Computed values

Compound; Space group; Theory; Result
InAl2F9; P321; r2SCAN meta-GGA; "rms thermal displacement of In atoms parallel to c at 298 K 0.065 Å; u_rms,⊥c(In, 298 K) 0.078 Å; rms thermal displacement of Al atoms parallel to c at 298 K 0.067 Å; u_rms,⊥c(Al, 298 K) 0.075 Å; rms thermal displacement of F atoms parallel to c at 298 K 0.105 Å; u_rms,⊥c(F, 298 K) 0.107 Å"
Na3LiWO5; P-1; r2SCAN meta-GGA; "Na a-axis RMS displacement at 298 K 0.096 Å; u_rms(Na) along b at 298 K 0.096 Å; rms thermal displacement of Na atoms parallel to c at 298 K 0.115 Å; Li a-axis RMS displacement at 298 K 0.123 Å; u_rms(Li) along b at 298 K 0.117 Å; rms thermal displacement of Li atoms parallel to c at 298 K 0.114 Å"
trigonal Bi2Pb2Te5; No. 164; r2SCAN+rVV10; "rms thermal displacement of Pb atoms parallel to c at 298 K 0.159 Å; u_rms,⊥c(Pb, 298 K) 0.140 Å; rms thermal displacement of Bi atoms parallel to c at 298 K 0.138 Å; u_rms,⊥c(Bi, 298 K) 0.111 Å; rms thermal displacement of Te atoms parallel to c at 298 K 0.147 Å; u_rms,⊥c(Te, 298 K) 0.113 Å"
Sr4Mn3O10; Cmce; r2SCAN+U; "Sr a-axis RMS displacement at 298 K 0.082 Å; u_rms(Sr) along b at 298 K 0.071 Å; rms thermal displacement of Sr atoms parallel to c at 298 K 0.104 Å; Mn a-axis RMS displacement at 298 K 0.060 Å; u_rms(Mn) along b at 298 K 0.063 Å; rms thermal displacement of Mn atoms parallel to c at 298 K 0.059 Å"
Nb10Si6C; P-31m; r2SCAN meta-GGA; "rms thermal displacement of Nb atoms parallel to c at 298 K 0.058 Å; u_rms,⊥c(Nb, 298 K) 0.055 Å; rms thermal displacement of Si atoms parallel to c at 298 K 0.081 Å; u_rms,⊥c(Si, 298 K) 0.058 Å; rms thermal displacement of C atoms parallel to c at 298 K 0.067 Å; u_rms,⊥c(C, 298 K) 0.063 Å"
triclinic Cr3Sr2O8; No. 2; r2SCAN+U; "O a-axis RMS displacement at 298 K 0.081 Å; u_rms(O) along b at 298 K 0.085 Å; rms thermal displacement of O atoms parallel to c at 298 K 0.086 Å"
RhVO4; Cmcm; r2SCAN meta-GGA; "O a-axis RMS displacement at 298 K 0.081 Å; u_rms(O) along b at 298 K 0.082 Å; rms thermal displacement of O atoms parallel to c at 298 K 0.080 Å"
orthorhombic AgRb2Cl3; No. 62; r2SCAN+rVV10; "Cl a-axis RMS displacement at 298 K 0.161 Å; u_rms(Cl) along b at 298 K 0.157 Å; rms thermal displacement of Cl atoms parallel to c at 298 K 0.162 Å"
tetragonal Sn2Cu4Sr; No. 140; r2SCAN meta-GGA; "rms thermal displacement of Sr atoms parallel to c at 298 K 0.111 Å; u_rms,⊥c(Sr, 298 K) 0.099 Å; rms thermal displacement of Cu atoms parallel to c at 298 K 0.087 Å; u_rms,⊥c(Cu, 298 K) 0.121 Å; rms thermal displacement of Sn atoms parallel to c at 298 K 0.080 Å; u_rms,⊥c(Sn, 298 K) 0.100 Å"
Cs4CdNi3F12; R-3m; r2SCAN+U; "rms thermal displacement of F atoms parallel to c at 298 K 0.116 Å; u_rms,⊥c(F, 298 K) 0.119 Å"
C3H5N9; P-1; r2SCAN+rVV10; "C a-axis RMS displacement at 298 K 0.128 Å; u_rms(C) along b at 298 K 0.142 Å; rms thermal displacement of C atoms parallel to c at 298 K 0.142 Å; H a-axis RMS displacement at 298 K 0.191 Å; u_rms(H) along b at 298 K 0.196 Å; rms thermal displacement of H atoms parallel to c at 298 K 0.206 Å"
monoclinic Li3TeO4H; No. 11; r2SCAN+rVV10; "Li a-axis RMS displacement at 298 K 0.113 Å; u_rms(Li) along b at 298 K 0.112 Å; rms thermal displacement of Li atoms parallel to c at 298 K 0.133 Å; H a-axis RMS displacement at 298 K 0.185 Å; u_rms(H) along b at 298 K 0.223 Å; rms thermal displacement of H atoms parallel to c at 298 K 0.146 Å"